First-principles data

formula  symmetry  method  result
YB3C3  R-3c  r2SCAN  theoretical density 3.27 g/cc; energy above the lowest-energy combination of other phases 87 meV atom⁻¹; cohesive energy of the solid 6.85 eV/atom; density of states at the Fermi level 0.08 per eV per atom
La2MnFeO6  P-1  r²SCAN+U  net magnetization 0.4 μ_B/atom
trigonal LuAuTe2  #156  HSE06  calculated electronic band gap 1.3 eV
Rb2FeCrBr6  P2/m  r²SCAN+U+rVV10  V/N 29 Å3/atom
tetragonal MgZnGe2P4  #82  HSEsol  formation enthalpy -0.3 eV/atom
hexagonal Na2Nb3B14  #191  PBE  net magnetization 0.0 μ_B/atom
tetragonal Sr2NiN2  #139  r2SCAN  formation enthalpy -0.7 eV/atom
tetragonal AgGaSiTe4  #82  r2SCAN  formation enthalpy -0.2 eV/atom
Li2Mo3S4  P1  PBE  net magnetization 0.0 μ_B/atom
orthorhombic BaCdSb  #36  r2SCAN  net magnetization 0.0 μ_B/atom
cubic Pd3H4  #215  derived from ABINIT (r²SCAN) and from the RPA on formation and cohesion (on PBE's orbitals)  RPA correction to the formation energy 0.11 eV/atom
BaU2O7  I41/amd  r²SCAN+U  theoretical density 7.82 g/cc; energy above the lowest-energy combination of other phases -20 meV atom⁻¹